1. Zn3CdGe4N8 (P1): SevenNet-0 (machine-learned potential) VRH shear modulus G 75.10 GPa, Young's modulus (Voigt–Reuss–Hill average) 194.2 GPa, highest zone-center phonon frequency of the computed cell 731.3 cm^-1, ΔE_mix vs. Pna21 ZnGeN2 and Pna21 CdGeN2 17.64 meV atom⁻¹, isotropic Poisson ratio (VRH) 0.293, longitudinal sound velocity v_l (polycrystalline) 6.511 km/s
2. BaPt2Al2 (P4/nmm), (100) face, thickness t = 11.1 Å: HSE06 D(E) averaged from about 0.2 eV below to about 0.2 eV above E_F 0.418 states/eV per atom
3. Li2MnTeO6 (C2): r2SCAN total magnetic moment per atom 0.30 μB/atom
4. Pt2AuGa2 (P4/mbm): PBEsol D(E) averaged from about 0.2 eV below to about 0.2 eV above E_F 0.247 states/eV per atom